Task: estimate the r²SCAN result for KSr$_2$Ti$_3$ON$_5$ (#129).
Answer: modulus of rigidity 47 GPa and Young's modulus 124 GPa

Q: What does r²SCAN give for Ga$_2$ZrSe$_2$S$_2$ (#160)?
A: The net spin moment is 0.0 μB/atom.

Task: estimate the HSE result for Ca2Nb2O7 (P21).
Answer: theoretical minimum direct energy gap 4.60 eV

Q: What does r²SCAN+rVV10 give for Mg$_8$Hg$_3$MoTe$_{12}$ (#1)?
A: The modulus of rigidity is 11 GPa and the Young's modulus is 29 GPa.

Task: estimate the r²SCAN+rVV10 result for WO$_2$F$_2$ (tungsten difluoride dioxide) (#161).
Answer: density ρ 6.16 g cm⁻³, energy above the convex hull of competing phases 35 meV atom⁻¹ and E$_{coh}$ per atom 5.78 eV/atom

Q: What does r²SCAN give for Mg$_{31}$SnO$_{32}$ (#221)?
A: The net spin moment is 0.0 μB/atom.

Task: estimate the r²SCAN result for Nb$_4$CoGa (#125).
Answer: E$_{form}$ -0.2 eV/atom

Q: What does the study of doping limits (r²SCAN+rVV10, against HSE06's band edges) give for ZnGeBr$_6$ (#15)?
A: The E$_{CBM}$ − E$_{pin}$ for n-type doping is 0.59 eV.

Task: estimate the r²SCAN result for NaMgCuSi (#31).
Answer: V/N 20 Å^3/atom

Q: What does r²SCAN give for Y(NH2)3 (R-3)?
A: The density ρ is 2.32 g cm⁻³, the energy above the convex hull of competing phases is -25 meV atom⁻¹ and the E$_{coh}$ per atom is 3.94 eV/atom.

Q: What does r²SCAN+rVV10 give for K2Zr5Pt4Sn3Bi2Te2 (I-4m2)?
A: The E$_{form}$ is -1.0 eV/atom.

Task: estimate the r²SCAN result for the Zr$_5$InBi$_3$(0001) surface (#193).
Answer: work function φ 3.5 eV

Q: What does HSE give for Rb$_2$CrSe$_3$ (#12)?
A: The theoretical minimum direct energy gap is 1.80 eV and the theoretical E$_{gap}$ with SO coupling is 1.79 eV.

Q: What does r²SCAN give for the TaNb$_{29}$O$_{31}$(130) surface (#75)?
A: The surface energy per unit area is 1.5 J/m2.

Task: estimate the r²SCAN result for Na$_6$Ta$_4$O$_{13}$ (#4).
Answer: electron band mass 0.51 m0

Q: What does r²SCAN give for La$_3$InN$_2$ (#194)?
A: The E$_{form}$ is -1.2 eV/atom.

Q: What does r²SCAN give for IrCu3 (I4132)?
A: The V/N is 12 Å^3/atom.

Q: What does r²SCAN give for Na2La2Ti2SiO10 (I4/mmm)?
A: The bulk modulus K is 138 GPa.

Task: estimate the r²SCAN result for Pd$_3$Au$_7$ (#8).
Answer: bulk modulus K 164 GPa

In the lab, MgF2 (P42/mnm) shows a band gap of 12.2 eV.
Q: What does HSE give for rutile MgF2 (P42/mnm)?
A: The theoretical minimum direct energy gap is 9.47 eV.

Q: What does r²SCAN+rVV10 give for Y$_2$C$_2$Sb (#12)?
A: The theoretical electronic band gap is 0.0 eV.

Task: estimate the r²SCAN+rVV10, averaged at 300 K result for TlIn(BO$_3$)$_2$ (#148).
Answer: mean hole effective mass m$_h$* 1.61 m0

Task: estimate the r²SCAN result for Ta$_3$Sn (#129).
Answer: density ρ 14.43 g cm⁻³, E$_{coh}$ per atom 6.73 eV/atom and electronic density of states at the Fermi level N(E$_F$) 0.867 per eV per atom

Q: What does r²SCAN give for the Ti$_2$GeSi$_3$(001) surface (#38)?
A: The r2SCAN-calculated energy of nondissociative adsorption of H$_2$O is -0.37 eV.

Task: estimate the r²SCAN result for VNiPt$_2$ (#123).
Answer: net spin moment 0.3 μB/atom

Task: estimate the r²SCAN result for Nb$_4$P$_2$N$_3$ (#164).
Answer: E$_{form}$ -1.0 eV/atom

Q: What does r²SCAN+rVV10 give for Sr3PtBO2N (P4/nmm)?
A: The E$_{form}$ is -2.0 eV/atom.

Q: What does r²SCAN+rVV10 give for Na$_2$MgSnSe$_4$ (#121)?
A: The net spin moment is 0.0 μB/atom.

Task: estimate the r²SCAN result for the (1-10) surface of W3MoTe12O48 (P-1) (another cut) (remark: may be polar).
Answer: surface energy per unit area 1.3 J/m2

In the lab, La2S3 (Pnma) shows a formation enthalpy of -1287 kJ/mol (orthorhombic).
Task: estimate the r²SCAN result for La2S3 (Pnma).
Answer: E$_{form}$ -2.5 eV/atom

Task: estimate the the study of adsorption in HSE06+D4 (starting from r²SCAN's structures) result for the A-type neodymium(III) oxide(01$\bar{1}$1) surface.
Answer: HSE06+D4 adsorption energy of carbon 4.89 eV

Q: What does HSE give for Tl$_3$InTiGeO$_{10}$ (#11)?
A: The net spin moment is 0.0 μB/atom.